formula; case; functional; remark; Et − Ev (0/-1), Ge [eV]
interstitial H in the GeO2/Ge(001) interface region; 0.3 Å from interface 2 in a-GeO2, bonded to 1 O for q = +1 and to 1 Ge for q = -1; TASK; "one site in one model; a metastable level in HSE06; its rebonding leaves an atom further out short of a bond; the same calculation in HSE06 missed its lab check"; 0.36